{"compound": "amorphous InGaZnO4 generated with a cooling rate of 3 K/ps", "system": "O atom (bonded to 1 In and 2 Ga; 3.15 Å from the defect) at an O vacancy holding one H (charge +1; as H on metal; the missing O was bonded to 3 In; nearest metals In at 1.9 Å, In at 2.2 Å, In at 2.3 Å, Ga at 2.9 Å and Ga at 3.5 Å)", "method": "LAK on r2SCAN geometries", "remark": "such values missed their lab check; a learned potential made the glass", "quadrupole coupling C_Q of ¹⁷O [MHz]": 2.34}